{"formula": "(010)-oriented SnPbSi3CGe4 surface", "sg": "Cm, no. 8", "case": "7.8 Å thin film", "xc": "PET-OMat-S (machine-learned potential)", "surface energy [J m-2]": 0.51}